{"formula": "Zn-doped rocksalt Al0.75Sc0.25N with 6.25% cation substitution and charge-compensating vacancies on 2.08% of the nitrogen sites", "case": "fully relaxed, single Al33Sc12Zn3N47 SQS", "xc": "LDA", "remark": "the same calculation in r2SCAN+rVV10 missed its lab check", "energy relative to the wurtzite phase [meV per formula unit]": 51.9}
{"formula": "nitrogen at an asymmetric Σ75 (3 -4 0)/(2 -11 10) grain boundary with a misorientation of 52.2° in CsCl-type NiAl", "case": "most stable arrangement found, 3.25 solute atoms per nm²", "xc": "RPBE", "remark": "not checked against measurements; may depend on the cell's size", "segregation energy from its most stable site in bulk NiAl (negative if bound) (mean per solute atom) [eV]": -1.65}
{"formula": "SiHCH3(ads) on CoSi2(110) with Co/Si termination", "xc": "RPBE//rev-vdW-DF2", "remark": "the same calculation in rev-vdW-DF2 missed its lab check", "formation energy (against CH4(g), SiH4(g) and H2(g)) [eV]": -0.09}
{"formula": "H-precovered AlN(0001)", "case": "reaction Mg(C5H5)2(g) + H* → MgC5H5* + C5H6(g) (exchange with a surface group; the molecule's C atom bonds to the surface group's H atom, and the rest of the molecule stays on the surface) at a surface Al atom, three-quarters of the surface atoms H-terminated, A = 1.00 nm² per cell", "xc": "RPBE//r2SCAN+rVV10", "remark": "not checked against measurements", "adsorption energy before reaction (negative if bound) [eV]": -0.19}
{"formula": "reaction HCl* → Cl* + H* on Co/Si-terminated CoSi(100) precovered with 8.5 Cl per nm²", "case": "supercell area of 1.17 nm²", "xc": "harmonic transition-state theory on optB88-vdW//rev-vdW-DF2", "remark": "the same calculation in rev-vdW-DF2 missed its lab check on clean surfaces' barriers; the surface itself rearranges", "log10 of the forward rate constant in s⁻¹ (200 °C)": 2.4, "log10 of the forward rate constant in s⁻¹ (300 °C)": 3.9, "log10 of the forward rate constant in s⁻¹ (400 °C)": 5.0, "log10 of the reaction probability per collision from the gas (300 °C, if the layer doesn't block it)": -8.0}
{"formula": "4H-carborundum", "case": "P_{C}–C_{i}, 4H polytype, charge +1, on the C site with 4 Si at 1.89 Å, atom: P with 1 C at 1.87 Å and 4 Si at 2.14 to 2.28 Å, part of the defect", "xc": "PBEsol ΔSCF on r2SCAN geometries", "remark": "such values missed their lab check, which had only other elements", "core-level P 2p binding-energy shift (relative to P on Si's site at charge +1) [eV]": -2.14}
{"formula": "bixbyite diindium trioxide", "case": "point defect N_{i}, charge +2, C1 symmetry, local vibrational mode: the 3rd highest of 3, mostly of atoms other than the defect's N", "xc": "r²SCAN", "remark": "its lab check passed, but had no case like this", "harmonic wavenumber [cm-1]": 741, "harmonic wavenumber (¹⁵N in place of ¹⁴N at the defect's N) [cm-1]": 739}
{"formula": "a-SiO2 with a surface OH coverage of 4.1 per nm²", "case": "(cyclopentadienyl)tris(dimethylamido)hafnium adsorbed on a full inhibitor layer of trimethoxy(phenyl)silane (bound by SiPh(OMe)3 + H* → SiC8H11O2* + CH4O; 2.1 per nm²), 1.45 nm² periodic slab, gas held at 10 Pa", "xc": "transition-state theory on HSE06-D3(BJ)//r2SCAN+rVV10", "remark": "not checked against measurements; one patch of a glass that a learned potential made; the slab has a lower form; with estimated vibrations", "log10 of the equilibrium fractional coverage by the intact molecule, ignoring reactions (250 °C)": -8.4}
{"formula": "isolated Pt atom on substrate-free 1T-SnS2 single layer with a cross-layer S vacancy pair on nearest-neighbour top and bottom sites", "xc": "rev-vdW-DF2 on r2SCAN+rVV10 geometries", "remark": "not checked against measurements", "barrier to pass through the sheet from where it lands [eV]": 1.39}
{"formula": "AlCl3 on anatase TiO2(101) after fluorination to 5.2 terminal and 5.2 bridging F per nm²", "case": "0.86 intact molecules per nm²", "xc": "RPBE-D3//r2SCAN+rVV10", "remark": "not checked against measurements", "adsorption energy (against half a free Al2Cl6 molecule) [eV]": -0.20}
{"formula": "Ba-doped SrTiO3 perovskite (1 Ba replacing Sr per 4 f.u.)", "case": "(001)-oriented film under +3% biaxial strain, space group Pm", "xc": "GGA-PBEsol", "remark": "not checked against measurements; for one orientation of the dopants", "lowest zone-center optical phonon (20-atom cell, no LO-TO splitting) [cm-1]": 62, "highest zone-center optical phonon (20-atom cell, no LO-TO splitting) [cm-1]": 798}
{"formula": "gaseous InH(OH)", "case": "name: hydrido(hydroxo)indium", "xc": "binary-encounter-Bethe (BEB) theory on Hartree-Fock orbitals with an ωB97M-V threshold", "remark": "not checked against measurements", "peak total electron-impact ionization cross section [Å²]": 6.33, "electron energy at the peak of the ionization cross section [eV]": 82}